NH3 adsorbed on bare TiC(100) (coverage 0.82 per nm², intact) was studied in vdW-DF2, where its d_min(N_ads-Ti_surf) equals 2.36 Å.
Within RPBE, adsorbed NH3 on the clean (001) surface of C54-TiSi2 (undissociated, 0.64 molecules/nm²) (remark: the thin slab distorts; the surface is metastable, as it has a lower form) is found to have a d_min(N_ads-Ti_surf) of 2.30 Å.
Within r2SCAN+rVV10, W(NtBu)2(NMe2)2 adsorbed on TiN(111), with a full layer of O in the places of the next N (undissociated, 0.68 molecules/nm²) (remark: an idealized termination; a bond of the surface opens) is found to have a d_min(N_ads-Ti_surf) of 2.06 Å, a largest W-N bond length change upon adsorption of 0.156 Å, a largest C-N bond length change upon adsorption of 0.041 Å and a largest C-H bond length change upon adsorption of -0.013 Å.
SiH2(NHtBu)2 adsorbed on bare anatase TiO2(101) (undissociated, 0.52 molecules/nm²) was studied in r2SCAN+rVV10 (remark: at best metastable, as a reacted form is lower in r2SCAN+rVV10), where its d_min(N_ads-Ti_surf) equals 2.39 Å, its largest Si-N bond length change upon adsorption equals 0.087 Å, its largest C-N bond length change upon adsorption equals 0.070 Å and its largest Si-H bond length change upon adsorption equals -0.019 Å.